At the HISS level, a neutral Ca vacancy (site 1 of 2) in Ca3CrN3 (Cmcm) (28-atom cell) (remark: doubtful: differences from other cells or methods may come from unequal k-meshes, smearings or other settings) shows a largest atomic spin magnetic moment of 0.854 Bohr magnetons. According to TM, N substituting for O in AcOH (R-3m) (1 in 8) (remark: doubtful: differences from other cells or methods may come from unequal k-meshes, smearings or other settings) has a largest atomic spin magnetic moment of 0.476 Bohr magnetons. At the DFT-PBEsol level, neutral H in an interstitial position (H$_{i}$) in LiRbSe (P4/nmm) (supercell of 24 atoms) (remark: doubtful) shows a largest atomic spin magnetic moment of 0.230 Bohr magnetons. At the DFT-r2SCAN level, AlFeMn$_2$ (F$\bar{4}$3m) (remark: doubtful: a reported test of magnetic order or of stability may not show what is said of it) shows a largest atomic spin magnetic moment of 3.522 Bohr magnetons. At the r²SCAN+rVV10 level, a (001) slab of NiBa$_2$N$_2$ (I4/mmm) (18.9-Å-thick slab) shows a largest atomic spin magnetic moment of 1.080 Bohr magnetons. At the DFT-PBEsol level, BiMnS$_2$Br (C2/m) (remark: not the ground state) shows a largest atomic spin magnetic moment of 4.341 Bohr magnetons. According to DFT-r2SCAN, MnBa$_2$O$_3$ (C2/c) (remark: not the ground state) has a largest atomic spin magnetic moment of 4.011 Bohr magnetons. At the GAM level, Ga$_{12}$FeY$_4$ (Im$\bar{3}$m) shows a largest atomic spin magnetic moment of 2.259 Bohr magnetons. According to DFT-PBEsol, a (110) slab of SnCoRhTi (F$\bar{4}$3m) (6.5-Å-thick slab) (remark: not the ground state; doubtful) has a largest atomic spin magnetic moment of 0.000 Bohr magnetons. According to DFT-r2SCAN, MnK$_2$I$_5$Cl (I4mm) has a largest atomic spin magnetic moment of 3.523 Bohr magnetons. At the DFT-PBEsol level, Ni$_6$Pd$_5$Mn (Pmm2) shows a largest atomic spin magnetic moment of 3.285 Bohr magnetons. According to DFT-r2SCAN, CrRb$_2$F$_5$ (P4/mmm) has a largest atomic spin magnetic moment of 2.522 Bohr magnetons.